Calculated properties

BaMoO4(001) covered by ScSb(100)
functional: r2SCAN+rVV10 with HSE06 band edges
remark: this method failed a lab check: a barrier's change between two metals on one substrate
n-type SBH: 0.743 eV
p-type SBH: 4.78 eV

P-6m2 NbN(10-12) on I-4 ZnAl2Te4(100)
functional: r2SCAN+rVV10 with HSE06 band edges
remark: this method failed a lab check: a barrier's change between two metals on one substrate
n-type SBH: 1.41 eV
p-type SBH: 0.785 eV

Pmmn RuB2(110) on I4/mcm Mo2B(001)
functional: r2SCAN+rVV10
separation work: 5.17 J m⁻²
smallest cross-interface atomic separation: 2.17 angstrom
Φ(RuB2) − Φ(Mo2B): 0.229 eV

LaRu2(100) on top of ScAs(100)
functional: r2SCAN+rVV10
separation work: 2.48 J m⁻²
smallest cross-interface atomic separation: 2.56 angstrom
Φ(LaRu2) − Φ(ScAs): -0.635 eV

Pa-3 CuS2(100) on P63/mmc Ru(10-10)
functional: r2SCAN+rVV10
separation work: 3.51 J m⁻²
smallest cross-interface atomic separation: 2.25 angstrom
Φ(CuS2) − Φ(Ru): 0.563 eV

PbSe(100) on top of ScAlN2(010) [wurtzite (10-10)]
functional: r2SCAN+rVV10
separation work: 1.24 J m⁻²
smallest cross-interface atomic separation: 2.37 angstrom
dipole potential step across the interface: 1.34 eV

Pa-3 MgTe2(100) on Pm-3m KHgF3(100)
functional: r2SCAN+rVV10 with HSE06 band edges
band offset VBM(MgTe2) − VBM(KHgF3): 1.90 eV
band offset CBM(MgTe2) − CBM(KHgF3): 1.47 eV

rhombohedral GeTe(11-20) on top of MgSc2S4(110)
functional: r2SCAN+rVV10
separation work: 0.575 J m⁻²
smallest cross-interface atomic separation: 2.45 angstrom
dipole potential step across the interface: 0.254 eV

Cmcm Sr3Sn2O7(100) on C2/m Ga2O3(100)
functional: r2SCAN+rVV10
separation work: 0.862 J m⁻²
smallest cross-interface atomic separation: 1.96 angstrom
dipole potential step across the interface: -1.95 eV

NiSi2(110) on top of Sr2GeSe4(100)
functional: r2SCAN+rVV10
smallest cross-interface atomic separation: 2.51 angstrom
dipole potential step across the interface: 1.35 eV

monolayer HfSe3 stacked on monolayer In2Se3-tet
functional: r2SCAN+rVV10 with HSE06 band edges
remark: this method failed a lab check: barrier for holes
band offset VBM(In2Se3-tet) − VBM(HfSe3): 0.185 eV

FeSi(110) on top of HfS3(001)
functional: r2SCAN+rVV10
separation work: 0.996 J m⁻²
smallest cross-interface atomic separation: 2.24 angstrom
dipole potential step across the interface: 0.402 eV

SrTa2O6(101) on a PbS(111) substrate
functional: r2SCAN+rVV10 with HSE06 band edges
band offset VBM(SrTa2O6) − VBM(PbS): -3.12 eV
band offset CBM(SrTa2O6) − CBM(PbS): 1.24 eV

InGaP2(100) [zincblende (110)] on top of BiOI(001), coincidence cell 2
functional: r2SCAN+rVV10
separation work: 0.264 J m⁻²
smallest cross-interface atomic separation: 3.48 angstrom
dipole potential step across the interface: 0.450 eV

Pnma SrHfO3(010) on P4/nmm Bi2OS2(001)
functional: r2SCAN+rVV10
separation work: 1.25 J m⁻²
smallest cross-interface atomic separation: 2.73 angstrom
dipole potential step across the interface: -0.406 eV

Y6WO12(10-11) covered by Pt(111)
functional: r2SCAN+rVV10 with HSE06 band edges
remark: this method failed a lab check: a barrier's change between two metals on one substrate
n-type SBH: 1.58 eV
p-type SBH: 2.84 eV

gadolinium iridium silicide (GdIr2Si2) [#129]
functional: r2SCAN meta-GGA
shear modulus of elasticity: 74 GPa
Young modulus: 196 GPa

monolayer WSSe (Se side down) on Pb(111)
functional: r2SCAN+rVV10 with HSE06 band edges
remark: this method failed a lab check: a barrier's change between two contacts, against spectra
n-type SBH: 0.748 eV
p-type SBH: 1.18 eV

ZrH2(101) on top of Si3Ge(210) [diamond structure (310)]
functional: r2SCAN+rVV10
smallest cross-interface atomic separation: 2.21 angstrom
dipole potential step across the interface: -0.833 eV

F-43m CdSe(110) on F-43m AlAs(100)
functional: r2SCAN+rVV10
separation work: 0.963 J m⁻²
smallest cross-interface atomic separation: 2.44 angstrom
dipole potential step across the interface: -0.834 eV

P63/mmc Ti2InN(0001) on Fm-3m HfB12(111)
functional: r2SCAN+rVV10
separation work: 8.40 J m⁻²
smallest cross-interface atomic separation: 2.36 angstrom
Φ(Ti2InN) − Φ(HfB12): -1.26 eV

P63/mmc Dy(0001) on P63/mmc WS2(0001)
functional: r2SCAN+rVV10
smallest cross-interface atomic separation: 2.72 angstrom
dipole potential step across the interface: -1.18 eV

indium aluminum nitride (InAl2N3) [#36]
functional: r2SCAN+rVV10
atomic volume: 11.8 Å³/atom

HfTe3(001) on top of NdBO3(011)
functional: r2SCAN+rVV10
remark: this method failed a lab check: work of separation
separation work: 0.415 J m⁻²